{"formula": "wurtzite ZnO with Na on 4.17% of the cation sites and Ga on 4.17% of the cation sites", "case": "stress-free, one quasi-random Zn44Na2Ga2O48 cell", "xc": "r2SCAN+rVV10", "remark": "not checked against measurements", "lattice constant a [Å]": 3.236, "lattice constant c [Å]": 5.205}
{"formula": "SnAuCa", "sg": "Imm2", "case": "lattice parameters a < b < c", "xc": "r2SCAN", "lattice constant a [Å]": 4.752, "lattice constant b [Å]": 7.349, "lattice constant c [Å]": 8.249}
{"formula": "Al₀.₆₇Sc₀.₃₃N in the flat-layer P6_3/mmc-type hexagonal structure (planarity imposed), cation sites 6.25% occupied by Hf and 2.08% vacant for charge neutrality", "case": "0 GPa, Al₂₈Sc₁₆Hf₃N₄₈ quasirandom supercell, single configuration", "xc": "LDA", "remark": "not checked against measurements", "lattice constant a [Å]": 3.439, "lattice constant c [Å]": 4.261}
{"formula": "HfAg", "sg": "P4/nmm", "xc": "RPBE", "lattice constant a [Å]": 3.471, "lattice constant c [Å]": 6.745}